formula & case & theory & remark & result \\
\hline
N on Si's site with added H near the interface of nitrided SiO2 on Si(001) & 2.6 Å into the Si from interface 1 & HSE06 & one site in one model; one charge is only metastable; includes a wider rearrangement of the stack; this method missed its lab check & thermodynamic transition level ε(-1/-2) relative to the Si valence band maximum 1.43 eV \\
Si-site S complexed with H in the vicinity of the Si(001)–Si$_3$N$_4$ interface & 3.3 Å from interface 1 on the Si side & HSE06 & one site in one model; includes a wider rearrangement of the stack; this method missed its lab check & thermodynamic transition level ε(+1/0) relative to the Si valence band maximum 0.73 eV; thermodynamic transition level ε(0/-1) relative to the Si valence band maximum 0.90 eV \\
interstitial H near the interfaces of ZrO$_2$ on an interfacial SiO$_2$ layer on Si(001) & 2.7 Å into the a-SiO$_2$ layer from interface 3, its second interface with ZrO$_2$, bonds to 1 O when charged +1, to 1 Si when charged -1 & TASK & one site in one model; not converged with the cell's size; the same calculation in HSE06 missed its lab check & thermodynamic transition level ε(+1/-1) relative to the Si valence band maximum 0.08 eV \\
silicon vacancy near the interface of HfO$_2$/SiO$_2$ on the (110) surface of Si & 6.5 Å into the Si from interface 4, the lower (110) face of Si against SiO2, at a site bonded to 4 Si & r2SCAN & one site in one model; one charge is only metastable; a nearby site is lower; a lower state of another sort isn't counted; the same calculation in HSE06 missed its lab check & thermodynamic transition level ε(+2/+1) relative to the Si valence band maximum -0.31 eV; thermodynamic transition level ε(+1/0) relative to the Si valence band maximum -0.06 eV \\
O vacancy near the Si$_4$O$_5$N$_2$-on-Si(001) interface after H addition to the defect & depth in a-Si$_4$O$_5$N$_2$ = 1.5 Å, relative to interface 1 & HISS & one site in one model; a metastable level in HSE06; the passivant doesn't stay bonded at the defect; its rebonding leaves an atom further out short of a bond; the same calculation in HSE06 missed its lab check & thermodynamic transition level ε(0/-1) relative to the Si valence band maximum 0.23 eV \\